Q: What does PBEsol give for the (111) face of diamond strained by −1.5% with two-thirds of its sites occupied by hydrogen and one-third by fluorine (remark: counted from the hydrogen-terminated face)?
A: The induced surface stress Δσs is 0.0505 N/m.

Task: estimate the VASP (PBE) result for NC-terminated Si-face 3C-SiC(111) under −3% strain (remark: counted from the hydrogen-terminated face).
Answer: induced surface stress Δσs -3.80 N/m